DFT results

interstitial O in amorphous InGaZnO4 of low density (4.75 g/cm³), at a site where it rests at charge 0 as a peroxide ion, with O bonded to Ga at 1.91 Å, In at 2.21 Å, and O bonded to Zn at 2.06 Å, In at 2.22 Å by HISS (remark: a learned potential made the glass; not checked against measurements, and a related check on crystals missed; a single hole may be bound too weakly; one site in one model; a lower form of another sort isn't counted) → effective correlation energy U -0.63 eV
gas-phase reaction Ru(cyclo[CHCHCHCHN])(EtCp) + SiH(NH2)3 → RuH(EtCp) + Si(NH2)3(cyclo[NCHCHCHCH]), second reactant: a molecular model of a hydride on nitride; surface modeled: silicon nitride by ωB97X-D3(BJ) → d(Ru-N) for the reacting bond of reactant 1 2.18 Å, Ru-N Mayer BO (reacting bond, reactant 1) 0.42, q<sub>Hirshfeld</sub>(Ru) in the first reactant 0.31 e, Si–H bond length (reacting bond, second reactant) 1.49 Å, MBO(Si–H) for the reacting bond in the second reactant 0.95, Hirshfeld atomic charge q(Si) in the second reactant 0.42 e
RuO(C<sub>6</sub>H<sub>6</sub>)* → Ru(C<sub>6</sub>H<sub>6</sub>)* + O* on Ru(10-11) by harmonic transition-state theory on rev-vdW-DF2 (remark: this method missed its lab check on barriers; close to its periodic image, so may depend on the cell's size) → 200 °C forward rate constant, log10(k/s⁻¹) 9.4, 300 °C forward rate constant, log10(k/s⁻¹) 10.0, 400 °C forward rate constant, log10(k/s⁻¹) 10.4, log10 of the reverse rate constant in s⁻¹ at 300 °C, per site at unit coverages 7.4
Ruddlesden-Popper phase Ba<sub>2</sub>TiO<sub>4</sub>, stress-free, space group Cmcm, the ideal Ruddlesden-Popper cell's axes a ≤ b by GGA-PBEsol (remark: functionals give different space groups) → lattice constant a 3.986 Å, b 3.986 Å, lattice parameter c 13.200 Å, V/f.u. 104.85 Å3
amorphous indium gallium zinc oxide with an atomic ratio of In:Ga:Zn = 2:2:1, O atom (bonded to 1 In, 1 Ga and 1 Zn; 3.16 Å from the defect) at interstitial H (charge +1; as a hydroxyl; nearest metals Zn at 2.4 Å, Zn at 2.4 Å, In at 2.7 Å, In at 3.4 Å and Ga at 3.5 Å) by r²SCAN (remark: such values missed their lab check; a learned potential made the glass) → NQCC C_Q for ¹⁷O 6.03 MHz, η (EFG) 0.43
otherwise H-saturated Ge(110) surface, loss peak (mostly the Ge-H stretch of GeH bonded to three Ge) in the infrared difference spectrum (after less before, reacting groups only, field normal to the surface, 20 cm-1 line width) of the step SiH3CH3(g) → SiH2CH3* + H* (at two bonded surface atoms (bare Ge and bare Ge)), simulation cell of 1.4 nm² by r2SCAN+rVV10 (remark: not checked against measurements; this method's intensities are noisy on Si and Ge, and weak ones by twofold or more; the product may have lower forms) → decrease in IR intensity per cell (single-line equivalent, matched by peak height) 8.3 km/mol
the gas-phase ion-pair formation e⁻ + B(iPr)Cl2 → BCl2⁻ + iPr⁺ + e⁻ by CCSD(T)//ωB97X-D3(BJ) (remark: not checked against measurements) → thermochemical threshold E<sub>th</sub>(0 K) 10.23 eV
HF adsorbed on amorphous HfO2 with 6.7 OH per nm², coverage 0.84 per nm², intact by HSE06-D3//r2SCAN+rVV10 (remark: not checked against measurements; partly dissociated, with a bond stretched by over 18%; one small patch, and a learned potential made the glass; at best metastable, as a reacted form is lower in r2SCAN+rVV10) → energy of adsorption, negative when adsorption is favorable -0.95 eV
N(ads) on bare Cu(111), atomic adsorption, adsorbate surface density 1.14 × 10¹⁸ m⁻² by rev-vdW-DF2 → shortest bond from adsorbate N to surface Cu 1.83 Å
a-SiO<sub>2</sub> (4.1 OH/nm²), reaction O-H* + ZrCp(NMe2)3 → O-Zr(C5H5)(NMe2)2* + HNMe2 (with further changes of bonds; ZrCp(NMe2)3 = (cyclopentadienyl)tris(dimethylamido)zirconium), supercell area of 1.45 nm² by ωB97M-V//r2SCAN+rVV10 (remark: not checked against measurements; one patch of a glass that a learned potential made; other bonds change too; the slab has a lower form) → reaction energy to the fully separated products, referenced to the separated reactants -2.20 eV
cubic Mo [Im-3m], freestanding 0.89-nm-thick (110)-oriented thin film, 4 atomic layers thick, [001] transport direction, T = 300 K by RPBE on rescaled r2SCAN geometries (remark: not checked against measurements) → width-normalised Sharvin conductance G<sub>Sh</sub>/W 20.0 G₀/nm, area-normalized ballistic conductance 1.73 ×10¹⁵ S/m², conductance per unit cross section relative to bulk in the ballistic limit 1.39, CRTA conductivity divided by the bulk value at identical τ 1.17
zinc blende SiGe, Y dopant on a Si site, ordered alloy, total magnetic moment 1 μB for q = 0 and 0 μB for q = -1 by DD-r2SCAN (remark: from an extrapolated curve; such barriers missed their lab check, and real ones can be far lower) → classical thermal barrier for hole capture from the 1D configuration-coordinate model, starting charge state -1 0.09 eV